Computed values

Calculations on aqueous [Mn(HO2)3(H2O)3]⁻ (distorted octahedral, sextet, ligand bound by 2 O and 1 OH, protonated at O ×2 and coordinated O; ligand, in any protonation state: peroxide) with ωB97M-V/SMD//B3LYP-D4 with no outer waters yield a lowest Wiberg bond order from Mn to the ligand's O of 0.26, a highest Wiberg bond order from Mn to the ligand's O of 0.27, a Wiberg bond order from Mn to the ligand's OH of 0.10, a lowest Wiberg bond order from Mn to water of 0.12 and a highest Wiberg bond order from Mn to water of 0.14.